Zr4PbCaBa2O12 [I4/mmm, No. 139]
functional: LDA
remark: doubtful: the cell and its end members may not have kept one structure
formation energy referenced to the P4/mmm phases of BaPbZr2O6 and BaCaZr2O6: 0.917 meV/atom